crystal & functional & r(Al···H) of the scissile bond in the transition structure [angstrom] & imaginary frequency of the transition state (magnitude, rigid slab) [1/cm] & q$_{ads}$(TS), net Bader charge [e] & zero-point energy correction to the forward activation energy [eV] \\
\hline
reaction AlH2(EtCp)* → AlH(EtCp)* + H* on Al-terminated NiAl(100) & rev-vdW-DF2 & 2.74 & 618 & -3.24 & -0.09 \\